Simulation summary

At the harmonic transition-state theory on optB88-vdW//rev-vdW-DF2 level, the SiH₃SiHSiH₃* fragmentation step giving SiH₃SiH* + SiH₃* on a CoSi(100) slab with an Co/Si mixed termination (remark: the same calculation in rev-vdW-DF2 missed its lab check on barriers) shows a log10 of the forward rate constant in s⁻¹ (200 °C) of 2.7, a log10 of the forward rate constant in s⁻¹ (300 °C) of 4.5, a log10 of the forward rate constant in s⁻¹ (400 °C) of 5.8 and a log10 of the backward rate constant in s⁻¹ (300 °C, per site at unit coverages) of 8.5.

According to r²SCAN + a Boltzmann size-effect model, Pd₂In₃ (space group P3̄m1) ((10-10) top surface, current in that plane and perpendicular to [-12-10], single crystal with fully diffuse surfaces) (remark: not checked against measurements; its bulk resistivity comes from a calculation that missed its lab check) has a thin-film resistivity at 295 K (5 nm thick) of 24.4 μΩ cm, a thin-film resistivity at 295 K (10 nm thick) of 18.9 μΩ cm and a thin-film resistivity at 295 K (20 nm thick) of 15.5 μΩ cm.

At the DD-PBE0 on HSE06 geometries level, the complex formed by the hydrogen interstitial and an oxygen self-interstitial (Hᵢ–Oᵢ) in monoclinic hafnia (charge 0, spin 1/2, about C1 symmetry) (remark: this charge is never the stable one) shows a net spin on all the H atoms of 0.00 electrons, a net spin on all the Hf atoms of -0.02 electrons and a net spin on all the O atoms of 1.02 electrons.

According to r²SCAN+rVV10//rev-vdW-DF2, the reaction Rh(EtCp)* + O* → Rh(cyclo[C(CHCH3)CHCHCHCH])* + OH* on Rh(111) (remark: this method puts whole depositions too far uphill; the slab's lower magnetic state isn't used) has a reaction energy (each species adsorbed separately) of -0.18 eV.

At the r²SCAN on r²SCAN+rVV10 geometries level, the reaction Si-N + HCl → Si-Cl + H-N of one molecule with one Si-N bond in amorphous Si3N4 (at one 1.8 Å bond picked as typical, with the attacked Si bonded to 4 N, and the leaving N to 3 Si at angles of 100° and 135° to the bond) (remark: the same calculation in r2SCAN+rVV10 missed its lab check on reaction energies; a learned potential made the glass; other bonds change too; the molecule splits at another bond first) shows a reaction energy (from the free gas and the empty glass, negative if favourable) of 1.58 eV.

According to transition-state theory with Eckart tunneling on PW6B95-D3(BJ)//ωB97X-D3(BJ), the abstraction reaction Cu(dmap)2(g) + H(g) → Cu(CH₃N(CH₃)CHCH(CH₃)O)(dmap)(g) + H₂(g) (dmap: 1-dimethylamino-2-propoxide) (remark: not checked against measurements) has a log10 of the rate constant in cm³ molecule⁻¹ s⁻¹ (100 °C, high-pressure limit) of -11.5, a log10 of the rate constant in cm³ molecule⁻¹ s⁻¹ (200 °C, high-pressure limit) of -11.3, a log10 of the rate constant in cm³ molecule⁻¹ s⁻¹ (300 °C, high-pressure limit) of -11.2 and a log10 of the rate constant in cm³ molecule⁻¹ s⁻¹ (400 °C, high-pressure limit) of -11.1.

According to rev-vdW-DF2, the band of the skeletal bend at Al bonded to six O (mixed with the Hf-O stretch of O bonded to two Al and Hf; Al-O stretch of O bonded to two Al and Hf; one mode per cell) at the reacting site before the step O-H* + O-HfCl3* → (O)2HfCl2* + HCl (earlier: HfCl4 binds at O-H and loses Cl as HCl) on hydroxylated α-Al₂O₃(0001) surface with 15.3 bridging OH groups per nm² (1.4 nm² cell) (remark: such values missed their lab check in r2SCAN+rVV10) has a harmonic wavenumber of 734 cm-1.

According to ωB97M-V//r²SCAN+rVV10, adsorbed acacH (enol) on the bare MgO(100) surface (coverage 0.71 per nm², intact) (remark: at best metastable, as a reacted form is lower in r2SCAN+rVV10) has an adsorption energy (negative if bound) of -0.98 eV.

At the a collision-limit estimate on ωB97M(2)//PBE0-D3(BJ) level, the gas-phase reaction [Cu(OMe)]2 → 2 Cu(OMe) (remark: not checked against measurements) shows a log10 of an upper bound on the high-pressure rate constant in s⁻¹ (200 °C) of -6.0, a log10 of an upper bound on the high-pressure rate constant in s⁻¹ (300 °C) of -1.9 and a log10 of an upper bound on the high-pressure rate constant in s⁻¹ (400 °C) of 1.0.

At the r²SCAN with half a core hole level, a hydroxyl's O at interstitial H (charge +1) in amorphous indium zinc oxide with an atomic In:Zn ratio of 1:1 (remark: such values missed their lab check; a learned potential made the glass; some sites aren't minima in HSE06; most sites include a lasting rearrangement of the glass) shows an onset of the O K-edge absorption (where the cross-section reaches 0.25 Mb, with 1 eV broadening, calibrated to ZnO's measured peak, mean over the 3 sites where it's bonded to 1 In and 2 Zn) of 533.67 eV, an onset of the O K-edge absorption (where the cross-section reaches 0.25 Mb, with 1 eV broadening, calibrated to ZnO's measured peak, mean over the 3 sites where it's bonded to 3 Zn) of 533.54 eV, a centroid of the O K-edge absorption (over 528 to 548 eV, with 1 eV broadening, calibrated to ZnO's measured peak, mean over 15 sites) of 539.90 eV, a centroid of the O K-edge absorption (over 528 to 548 eV, with 1 eV broadening, calibrated to ZnO's measured peak, lowest of 15 sites) of 539.21 eV, a centroid of the O K-edge absorption (over 528 to 548 eV, with 1 eV broadening, calibrated to ZnO's measured peak, highest of 15 sites) of 540.30 eV and a scatter (1σ) of the centroid of the O K-edge absorption (over 15 sites) of 0.26 eV.

According to RPBE + defect scattering theory, a substitutional aluminum impurity at the silicon site (AlSi) in molybdenum disilicide (MoSi₂) (space group I4/mmm) (remark: not checked against measurements; only the initial slope, as a whole at.% may add far less; may not be converged with the cell's size) has a residual resistivity in the dilute limit (averaged over directions) of 11.4 μΩ cm per at.%.

At the r²SCAN+rVV10 level, wurtzite ZnO doped with 25% Be on the cation sites ((0001) film at 0% biaxial strain, one quasi-random Zn36Be12O48 cell) shows a volume per cation site of 20.55 Å³, a c/a ratio of 1.611, a mean internal parameter u of 0.3802 and a mean in-plane stress (positive if tensile) of 0.0 GPa.